First-principles data

Compound  Space group  Theory  Result
monoclinic Ra2EuUO6  P2_1/c, no. 14  DFT (r2SCAN)  average Bader charge of Ra 1.61 e; average Bader charge of Eu 1.92 e; average Bader charge of U 2.80 e; average Bader charge of O -1.32 e
hexagonal Ba3Sr3AgZn2  P-62m, no. 189  DFT (r2SCAN)  average Bader charge of Ba 0.94 e; average Bader charge of Sr 1.00 e; average Bader charge of Ag -2.22 e; average Bader charge of Zn -1.80 e
monoclinic Cs3Gd(PO4)2  P2_1, no. 4  DFT (r2SCAN)  average Bader charge of Cs 0.89 e; average Bader charge of Gd 2.24 e; average Bader charge of P 3.85 e; average Bader charge of O -1.58 e
orthorhombic Sc2OSe2  Ibam, no. 72  DFT (r2SCAN)  average Bader charge of Sc 1.90 e; average Bader charge of O -1.38 e; average Bader charge of Se -1.21 e
monoclinic NaZnZr2F11  C2/m, no. 12  DFT (r2SCAN)  average Bader charge of Na 0.92 e; average Bader charge of Zn 1.57 e; average Bader charge of Zr 2.90 e; average Bader charge of F -0.75 e
monoclinic CsNbO(P2O7)  P2_1/c, no. 14  DFT (r2SCAN)  average Bader charge of Cs 0.93 e; average Bader charge of Nb 2.89 e; average Bader charge of P 3.88 e; average Bader charge of O -1.45 e
monoclinic Cu3Cr4Ti2Se12  C2/c, no. 15  DFT (r2SCAN)  average Bader charge of Cu 0.49 e; average Bader charge of Cr 1.25 e; average Bader charge of Ti 1.74 e; average Bader charge of Se -0.83 e
CsLi2ScI6  R-3  r2SCAN+rVV10  average Bader charge of Cs 0.85 e; average Bader charge of Li 0.91 e; average Bader charge of Sc 1.83 e; average Bader charge of I -0.75 e
tetragonal LaMg2In  P4/mmm, no. 123  DFT (r2SCAN)  average Bader charge of La 0.97 e; average Bader charge of Mg 0.45 e; average Bader charge of In -1.86 e
hexagonal Sc6Fe5Al7  P6_3/mcm, no. 193  DFT (r2SCAN)  average Bader charge of Sc 1.44 e; average Bader charge of Fe -1.69 e; average Bader charge of Al -0.03 e
cubic Ni5GaSe8  F-43m, no. 216  DFT (r2SCAN)  average Bader charge of Ni 0.59 e; average Bader charge of Ga 1.02 e; average Bader charge of Se -0.49 e
triclinic CaAu6Ga3  P1, no. 1  DFT (r2SCAN)  average Bader charge of Ca 1.50 e; average Bader charge of Au -0.58 e; average Bader charge of Ga 0.66 e
orthorhombic Zr3Cu5Al6  Pmmn, no. 59  DFT (r2SCAN)  average Bader charge of Zr 1.42 e; average Bader charge of Cu -1.99 e; average Bader charge of Al 0.95 e
triclinic Gd3CBr5  P-1, no. 2  r2SCAN+rVV10  average Bader charge of Gd 1.70 e; average Bader charge of C -1.48 e; average Bader charge of Br -0.73 e
tetragonal BaLa5Zn4  P4/mmm, no. 123  DFT (r2SCAN)  average Bader charge of Ba 0.44 e; average Bader charge of La 0.88 e; average Bader charge of Zn -1.21 e
orthorhombic AgCuZrS3  Pnma, no. 62  DFT (r2SCAN)  average Bader charge of Ag 0.46 e; average Bader charge of Cu 0.45 e; average Bader charge of Zr 2.15 e; average Bader charge of S -1.02 e